DFT results

r²SCAN run on W-site Bi in amorphous WN, avg. over sites (remark: not checked against measurements; a learned potential made the glass) finished: substitution energy (against bulk Bi and bulk W) = 3.67 eV
HSE06 run on O vacancy with added 2 H near the interface of orthorhombic Hf0.5Zr0.5O2(100) on amorphous SiO2, in orthorhombic Hf0.5Zr0.5O2, 0.7 Å from interface 1 (remark: one site in one model; this method missed its lab check) finished: transition level above valence band of orthorhombic Hf0.5Zr0.5O2 (+2/0) = 4.32 eV
r²SCAN+rVV10 run on zinc and silicon co-doped AlN, hexagonal BN-like polymorph with planarity enforced, 8.33% and 8.33% of cation sites respectively, epitaxially strained to the (0001) plane of the wurtzite phase at 0% biaxial strain, single Al40Zn4Si4N48 SQS finished: effective coordination number of N = 3.4, mean bond length of N = 1.814 Å
LC-ωPBE-D3(BJ)/SMD//B3LYP-D4 with no outer waters run on the aqueous equilibrium [Sc(H2O)7]³⁺ + H3SiO4⁻ ⇌ [Sc(H3SiO4)(H2O)5]²⁺ + 2 H2O, ligand, in any protonation state: silicate (remark: the same calculation in ωB97M-V/SMD missed its lab check; the method's mean absolute error on like measurements is 8.8 log units) finished: log10 of the binding constant at 25 °C = 21.4
r²SCAN-D4//ωB97X-D3(BJ) run on gas-phase dissociative ionization e⁻ + GaHMeCl → GaHMe + Cl⁺ + 2 e⁻ (remark: not checked against measurements) finished: thermochemical threshold energy at 0 K = 17.65 eV
r²SCAN-D4/SMD//B3LYP-D4 with 12 explicit outer waters run on the aqueous equilibrium [Ge(H2PO4)(OH)3(H2O)] ⇌ [Ge(HPO4)(OH)3]⁻ + H2O + H⁺, ligand, in any protonation state: phosphate (remark: the same calculation in ωB97M-V/SMD missed its lab check; the method's mean absolute error on like measurements is 2.6 log units) finished: pKa at 25 °C = 3.7
r²SCAN ΔSCF on r²SCAN+rVV10 geometries run on dried amorphous SiO2, with strained, exposed Si and 1.4 free OH per nm², C atom (bonded to 3 C and Ru; one of 3 alike) of intact adsorbed (2,4-dimethylpentadienyl)(ethylcyclopentadienyl)ruthenium, coverage 0.69 per nm² (remark: not checked against measurements; one small patch, and a learned potential made the glass; the surface is metastable, as it has a lower form) finished: core-level C 1s binding-energy shift (relative to C bonded to 3 C and Ru in gaseous Ru(EtCp)(dmpd), 1.42, 1.43, 1.50 and 2.23 Å from its heavy neighbours) = 1.81 eV, initial-state part of the C 1s shift (relative to C bonded to 3 C and Ru in gaseous Ru(EtCp)(dmpd), 1.42, 1.43, 1.50 and 2.23 Å from its heavy neighbours) = 2.44 eV, final-state (screening) part of the C 1s shift (relative to C bonded to 3 C and Ru in gaseous Ru(EtCp)(dmpd), 1.42, 1.43, 1.50 and 2.23 Å from its heavy neighbours) = -0.63 eV
r²SCAN+rVV10 run on TiO2 in the anatase structure with Ti-site substitution of 4 Sn per 8 f.u., single quasirandom supercell with P2221 symmetry at zero stress (remark: not checked against measurements) finished: shortest lattice constant = 3.867 Å, middle lattice constant = 3.867 Å, longest lattice constant = 10.014 Å, volume per formula unit = 37.45 Å³, largest displacement from an ideal site = 0.15 Å
ωB97M-V//ωB97X-D3(BJ) run on cleavage of free RhCl(CO)⁺ into RhCl and CO with the charge remaining on RhCl (remark: not checked against measurements) finished: dissociation energy at 0 K = 1.61 eV
r²SCAN run on amorphous InGaZnO4, O atom (bonded to 1 In and 3 Ga; to 1 In and 2 Ga without the defect; 2.76 Å from the defect) at an O vacancy (charge 0; the missing O was bonded to 2 Ga and 1 Zn; nearest metals Ga at 1.1 Å, Zn at 2.1 Å, Ga at 2.8 Å, Ga at 3.0 Å and Ga at 3.2 Å) (remark: not checked against measurements; a learned potential made the glass; with the core hole its sign may differ) finished: initial-state O 1s binding-energy shift (relative to its element's mean in the defect-free film) = 0.49 eV, initial-state O 1s binding-energy shift (relative to the same atom without the defect) = 0.40 eV
ωB97M-V//ωB97X-D3(BJ) run on the gas-phase dissociation Zr(NHMe)4⁺ → Zr(NHMe)3 + NHMe⁺ (rearranged) (remark: not checked against measurements) finished: dissociation energy at 0 K = 2.65 eV
r²SCAN run on amorphous In-Ga-Zn-O (In:Ga:Zn = 1:1:4), In atom (bonded to 5 O at 2.08 to 2.37 Å), quenched sample no. 4, free of defects (remark: such values missed their lab check, which had only other elements; a learned potential made the glass) finished: quadrupole coupling C_Q of ¹¹⁵In = -235 MHz, field-gradient asymmetry η = 0.38
optB86b-vdW run on AbA-BcB-AbA-stacked 3-layer MoSe2, sites labeled bottom to top, uppercase for anions and lowercase for cations (remark: not checked against measurements) finished: mean electrostatic potential at layer 2's atoms minus layer 1's (from the bottom) = -39.2 mV, mean electrostatic potential at layer 3's atoms minus layer 2's (from the bottom) = 39.2 mV
harmonic transition-state theory on optB88-vdW//rev-vdW-DF2 run on surface reaction CH3NH2(a) → CH3NH(a) + H(a) on the Si termination of HfSi(210) (unit cell axes b < c < a) (remark: the same calculation in rev-vdW-DF2 missed its lab check on barriers) finished: log10 of the forward rate constant in s⁻¹ (200 °C) = 2.5, log10 of the forward rate constant in s⁻¹ (300 °C) = 4.3, log10 of the forward rate constant in s⁻¹ (400 °C) = 5.6, log10 of the backward rate constant in s⁻¹ (300 °C, per site at unit coverages) = 7.2, log10 of the reaction probability per collision from the gas (300 °C) = -0.1
r²SCAN+rVV10 run on Si(100)-(2×1), with one Cl on each dimer atom, reaction Si2H6 → SiH2(SiH3)* + H* (opening one of the surface's Si-Si bonds), 1.18 nm² cell finished: length of the new Si-Si bond in the product = 2.34 Å, length of the new H-Si bond in the product = 1.50 Å
rev-vdW-DF2 run on Ru(CH2CHCH2)* + H* → Ru* + CH3CHCH2* on Ru(0001) (remark: this method missed its lab check; the saddle is only one stage's, and another may be higher; DFT didn't follow the whole path) finished: activation barrier from the separately adsorbed reactants = 1.12 eV
DD-RSH-CAM run on Si2ON2 (Cmc21), Li on Si's site (remark: the host's gap may be too wide) finished: transition level above valence band (+3/0) = 1.81 eV, transition level below conduction band (+3/0) = 6.30 eV, transition level above valence band (0/-1) = 2.79 eV, transition level below conduction band (0/-1) = 5.32 eV, transition level above valence band (-1/-2) = 3.48 eV, transition level below conduction band (-1/-2) = 4.62 eV
RPBE//rev-vdW-DF2 run on NH2(ads) → NH(ads) + H(ads) on Al-terminated θ-phase CuAl2(001) finished: activation barrier from the adsorbed reactant = 1.27 eV
r²SCAN-D4//ωB97X-D3(BJ) run on gas-phase ion-pair formation e⁻ + Ta(NtBu)(NH2) → Ta(NtBu)⁺ + NH2⁻ + e⁻ (remark: not checked against measurements; a ground state's spin is unsure) finished: thermochemical threshold energy at 0 K = 10.26 eV
GGA-PBEsol run on Ca/Hf co-substituted wurtzite AlN with cation-site fractions of 8.33% Ca and 8.33% Hf, (0001) film, +1% epitaxial strain, one Al40Ca4Hf4N48 SQS supercell (remark: not checked against measurements) finished: longitudinal sound speed along c at open circuit = 8.41 km/s
r²SCAN+rVV10 on rescaled rev-vdW-DF2 geometries run on I-doped stepped Ir(211) (one dopant atom on the Ir site 2.2 Å below the surface) (remark: the same calculation in rev-vdW-DF2 missed its lab check on pure metals; metastable, as a structure with a displaced host atom lies over 1 eV lower) finished: substitution energy (I taken from gaseous HI minus ½ H2, Ir returned to solid Ir) = 4.26 eV, segregation energy (from the like site 4.6 Å deep, negative if this site is favored) = -0.68 eV
DD-PBE0 on HSE06 geometries run on rutile tin(IV) oxide (#136), vacancy–Al complex (v_O–Al_Sn), charge +2, spin 1/2, about Cs symmetry, nucleus: Sn with 6 O at 2.02 to 2.26 Å, 2.26 Å from the atom with the most spin finished: net spin on the atom (in its Voronoi cell) = -0.005 electrons
r²SCAN run on F on O's site in amorphous In-Ga-Zn oxide (In:Ga:Zn = 4:2:3), at an O site originally bonded to In at 2.07 Å, In at 2.10 Å, In at 2.17 Å, Fermi level at the conduction band minimum, against ½F2 and ½O2 (remark: a learned potential made the glass; not checked against measurements; one site in one model) finished: formation energy (charge +1) = -1.59 eV
PBEsol (partly with r²SCAN force constants) + T-matrix and Boltzmann transport run on wurtzite beryllium monoxide (#186), B on the Be site (B_Be), defect charge -1, B in a relaxed off-site position, scattering by free carriers excluded, 1e20 defects per cm³ (remark: the same calculation in r2SCAN missed its lab check on dopants that give free carriers) finished: mean phonon-defect scattering rate from the mass change alone (3 THz) = 0.0021 ns⁻¹, mean phonon-defect scattering rate from the mass change alone (4 THz) = 0.0068 ns⁻¹, mean phonon-defect scattering rate from the mass change alone (6 THz) = 0.038 ns⁻¹, mean phonon-defect scattering rate from the mass change alone (8 THz) = 0.15 ns⁻¹, mean phonon-defect scattering rate from the mass change alone (12 THz) = 1.0 ns⁻¹, mean phonon-defect scattering rate from the mass change alone (16 THz) = 0.97 ns⁻¹
r²SCAN run on vacancy-compensated Ni-doped Pca2₁ HfO2, Ni on 9.38% of cation sites and vacancies on 4.69% of O sites, zero pressure, one Hf29Ni3O61 SQS finished: mean static permittivity (at fixed strain) = 21.0, static permittivity along the long axis a (at fixed strain) = 18.5, static permittivity along b (at fixed strain) = 22.1, static permittivity along the polar axis c (at fixed strain) = 22.5
TASK on r²SCAN geometries run on 4H-SiC (P63mc) with In on 2.78% of the Si sites (1.3×10²¹ cm⁻³), periodic array of neutral dopants, site beside 4 C (hexagonal), at the undoped r2SCAN lattice, site symmetry 3m, no spin-orbit coupling (remark: not checked against measurements) finished: theoretical band gap of the undoped host = 2.955 eV
r²SCAN+rVV10//rev-vdW-DF2 run on MoOI2* on Si-precovered Mo(110), 14.3 Si nm⁻², surface cell area 1.12 nm² (remark: the same calculation in rev-vdW-DF2 missed its lab check on clean surfaces; the surface itself rearranges) finished: adsorption energy (negative if bound) = -3.91 eV
HSE06-D3(BJ)//r²SCAN+rVV10 run on Cl-covered Si(001)-2×1, reaction PH3(g) + Cl* → PH2* + HCl(g) (exchange with a surface group; the two bonds swap partners) at a surface Ge atom next to Si, 2.36 nm² cell (remark: not checked against measurements) finished: adsorption energy before reaction (negative if bound) = -0.17 eV, reaction energy (from the separated reactants to the separated products) = 0.08 eV, reaction energy (from the separated reactants to the adsorbed products, before desorption) = 0.33 eV
r²SCAN+rVV10 run on unsupported (100) nanosheet comprising 6 cationic layers of orthorhombic Pca21-HfO2, polar c axis, -3% in-plane biaxial strain, unpassivated (remark: not checked against measurements) finished: spacing between cation layers 1 and 2 (counted from the surface, mean of both faces) = 2.717 Å, spacing between cation layers 2 and 3 (counted from the surface, mean of both faces) = 2.689 Å, spacing between cation layers 3 and 4 (counted from the surface, mean of both faces) = 2.681 Å
r²SCAN-D4/SMD//B3LYP-D4 run on the aqueous cleavage of the Si-Si bond of Si(OH)3-SiH3 (a cluster model of silicon) by HF, 1 further explicit water, etchant at 1 mol/L, associative path (remark: this method missed its lab check) finished: Gibbs energy barrier at 25 °C (largest rise from the reactants or any minimum reached first) = 92.1 kJ/mol, log10 of the Eyring rate per bond in s⁻¹ (25 °C, 1 mol/L of etchant) = -3.3
HSE06 run on vacancy-compensated Be-doped Pca2₁ HfO2, Be on 6.25% of cation sites and vacancies on 3.12% of O sites, zero pressure, one Hf30Be2O62 SQS (remark: not checked against measurements) finished: mean optical permittivity = 4.27
HSE06 run on B-ditantalum pentoxide, Bi on the Ta site (Bi_Ta) finished: distance from the Bi atom to its nearest neighbour, O (charge -2) = 2.11 Å, displacement of the Bi atom from the lattice site (charge -2) = 0.14 Å